DFT results

Formula & Space group & System & Theory & Remark & Result \\
\hline
non-crystalline ZrSiO$_{4}$ & - & reaction Si-O + NH3 → Si-NH2 + H-O of one molecule with one Si-O bond, at one 1.64 Å bond picked as typical, with the attacked Si bonded to 4 O, and the leaving O to 1 Si and 2 Zr at angles of 113° and 132° to the bond & r2SCAN on r2SCAN+rVV10 geometries & the same calculation in r2SCAN+rVV10 missed its lab check on reaction energies; a learned potential made the glass; other bonds change too; the search is unsure in glasses with a metal & energy change on reaction, starting from the free gas and the gas-free glass (negative when favoured) 1.41 eV \\
amorphous In-Zn oxide (In:Zn = 1:2) & - & O atom (bonded to 1 In and 3 Zn; 2.66 Å from the defect) at an O vacancy holding two H (charge +2; as one H on metal and a hydroxyl; the missing O was bonded to 2 In and 2 Zn; nearest metals Zn at 1.9 Å, In at 2.4 Å, Zn at 2.7 Å, In at 2.7 Å and Zn at 3.1 Å) & r²SCAN & such values missed their lab check; a learned potential made the glass; the sign means little, as η is near 1 & C_Q(¹⁷O) 2.57 MHz; EFG asymmetry parameter η 0.97 \\
4H-silicon carbide & No. 186 & Si–Ti complex (Si$_{\mathrm{C}}$–Ti$_{\mathrm{Si}}$), in its lowest form at each charge & DD-r2SCAN & not checked against measurements & lowest principal value of the elastic dipole tensor for q = +1, E$_{F}$ = E$_{VBM}$ (positive = expansive) 5.3 eV; intermediate principal value of the elastic dipole tensor (positive = expansive) for charge state +1, Fermi level at the VBM 37.2 eV; elastic dipole tensor, max. principal value (q = +1, E$_{F}$ at VBM, > 0 for expansion) 37.2 eV \\
the reaction TiO(CH3CH(CH3)O)3* → Ti(CH3CH(CH3)O)3* + O* on N/Ti-terminated TiN(100) & - & - & harmonic transition-state theory on rev-vdW-DF2 & this method missed its lab check on barriers; a lower minimum than the products' lies just after the saddle & log10 of the backward rate constant in site⁻¹ s⁻¹ at 300 °C and unit coverages 6.9 \\
Si(110) slab with H atoms on the remaining surface sites & - & band of the bend of SiH bonded to three Si (8 modes per cell) beside the reacting site before the step GeCl4(g) → GeCl3* + Cl* (at two bonded surface atoms (bare Si and bare Si)), 1.3 nm² cell & PBEsol & - & intensity-weighted mean harmonic frequency 589 cm⁻¹ \\
disilicon dinitride oxide (Si$_{2}$N$_{2}$O) & No. 36 & F–vacancy complex (F$_{\mathrm{O}}$–V$_{\mathrm{Si}}$), charge -1, C1 symmetry & HSE06 at r2SCAN's lattice & - & F-Si bond distance at the defect site 1.577 Å \\
bare anatase TiO2(101) & - & C atom (bonded to H, N and 2 C; one of 2 alike) of intact adsorbed SiH3(NiPr2), coverage 0.86 per nm² & PBEsol ΔSCF on r2SCAN+rVV10 geometries & its lab check passed, but had no case like this & C 1s core ionization energy (relative to the vacuum level of the surface with no adsorbate, calibrated using one experimental peak) 291.11 eV \\
reaction CuI* + Zn* → ZnI* + Cu* on Cu(111) & - & - & rev-vdW-DF2 & this method puts whole depositions too far uphill; an adsorbate has partly split & Δ$_{r}$E for separately adsorbed species 0.13 eV \\
amorphous SiO2 with 4.1 OH per nm² & - & band of the bend of OH bonded to Si (mixed with the Si-O stretch of OH bonded to Si; motion of the slab's own bonds; the 3rd highest in wavenumber of 3 such; 2 modes per cell) at the reacting site before the step O-H* + SiH3(NiPr2) → O-SiH3* + HNiPr2, 1.5 nm² cell & rev-vdW-DF2 & not checked against measurements; one small patch, and a learned potential made the glass & out-of-plane IR intensity per cell 85 km/mol \\
amorphous In-Zn oxide (In:Zn = 5:1) & - & Zn atom (neighbours O at 1.94, 2.04, 2.11 and 2.43 Å; H at 1.75 Å; nearest metal In at 3.07 Å; 1.75 Å from the defect) at an O vacancy with one H 3.4 Å away (charge -1; as H on metal; the missing O was bonded to 3 In and 1 Zn; the metals nearest to the vacant site are In at 1.7 Å, In at 2.0 Å, In at 2.4 Å, In at 2.5 Å and Zn at 3.7 Å) & HSE06 ΔSCF on r2SCAN geometries & not checked against measurements; a learned potential made the glass; the structure isn't a minimum in HSE06; it may ionize in a larger cell; metals trap two of the electrons, and in HSE06 such forms are almost never as stable as charge +1; without the cell's charged background, about 0.2 eV higher per unit of positive charge & ΔBE(Zn 2p) relative to the Zn mean in the defect-free film 0.51 eV \\
H$_{2}$O adsorbed on Al-terminated D023-ZrAl$_{3}$(110) & - & - & r2SCAN+rVV10//rev-vdW-DF2 & the same calculation in rev-vdW-DF2 missed its lab check & adsorption energy (negative values indicate binding) -0.68 eV \\
hydroxylated monoclinic ZrO2(-111), with 4.5 bridging OH per nm² & - & O atom (in OS; bonded to S, and to Zr of the surface) of reacted SOCl2 (split into OS (on O and Zr), HCl (with H from the slab, on Zr) and Cl (on Zr)), coverage 0.75 per nm² & HSE06 ΔSCF on r2SCAN+rVV10 geometries & its lab check passed, but had no case like this; other products may be lower & O 1s core ionization energy (relative to the vacuum level of the surface with no adsorbate, calibrated using one experimental peak) 536.64 eV; O 1s relative binding energy (substrate line set to zero) 2.01 eV \\
half-reaction [WO$_{2}$F$_{3}$(H$_{2}$O)]⁻(aq) + e⁻ ⇌ [WOF$_{3}$(OH)$_{2}$]²⁻(aq) & - & - & r2SCAN-D4/SMD//B3LYP-D4 with 12 explicit outer waters & the method's mean absolute error on like measurements is 0.30 V & standard reduction potential vs. SHE -1.30 V \\
amorphous In-Ga-Zn oxide (In:Ga:Zn = 2:1:1) & - & Ga atom (bonded to 4 O; 3.70 Å from the defect) at an O vacancy with one H 2.6 Å away (charge -1; as H on metal; the missing O was bonded to 3 In; the metals nearest to the vacant site are In at 1.7 Å, In at 1.8 Å, In at 2.3 Å, In at 3.1 Å and Ga at 3.4 Å) & r²SCAN & not checked against measurements; a learned potential made the glass; it may ionize in a larger cell; metals trap two of the electrons, and in HSE06 such forms are almost never as stable as charge +1; without the cell's charged background, about 0.2 eV higher per unit of positive charge; with the core hole its sign may differ & Ga 1s binding energy shift in the initial-state approximation, relative to the Ga mean in the pristine film -0.27 eV; Ga 1s binding energy shift without final-state effects, relative to the same atom in the absence of the defect -0.24 eV \\
F- and NH-containing amorphous Si$_{3}$N$_{4}$ after atomic rearrangement & - & one impact of a neutral 25 eV Ne atom, incident along the normal, on a line that passes 1.77 Å from H 0.7 Å above the top and 1.30 Å from N at the top, slab at 0 K, at the moment of the greatest force on the projectile & r2SCAN molecular dynamics & one trajectory, not a mean; a learned potential made the glass & force acting on the projectile 29.0 eV/Å; separation between the projectile and its nearest Si neighbour 1.47 Å; projectile position along the inward surface normal, with the highest host atom as zero 0.20 Å; E$_{kin}$ of the projectile 6.47 eV \\
alpha-germanium & - & N–N complex (N$_{\mathrm{Ge}}$–N$_{\mathrm{Ge}}$), at the measured lattice, charge 0, D3d symmetry, local vibrational mode: the highest of 3, shared by the defect's N and N, 2-fold degenerate & PBEsol & the cell may be too small & harmonic vibrational frequency (64-site supercell, single k-point) 572 cm⁻¹ \\